* berlinite (AlPO4) (space group P3121), Be on Al's site: r2SCAN with HSE06 band edges (remark: further charges may be stable) zero phonon line (electron capture at charge 0) 5.12 eV, relaxation energy (electron capture at charge 0) 1.58 eV, mean phonon energy (electron capture at charge 0) 99 meV, lower bound on the Huang Rhys factor (electron capture at charge 0) 16.0, classical barrier to nonradiative capture (electron capture at charge 0) 1.98 eV, emission peak if radiative (electron capture at charge 0) 3.54 eV
* orthorhombic Ge1 Mg2 N4 Sn1 (space group Pmn2$_{1}$, No. 31), $\mathrm{Mg_{Sn}}$ center: r2SCAN with HSE06 band edges zero phonon line (electron capture at charge -1) 1.14 eV, relaxation energy (electron capture at charge -1) 0.57 eV, mean phonon energy (electron capture at charge -1) 61 meV, lower bound on the Huang Rhys factor (electron capture at charge -1) 9.4, classical barrier to nonradiative capture (electron capture at charge -1) 0.14 eV, emission peak if radiative (electron capture at charge -1) 0.56 eV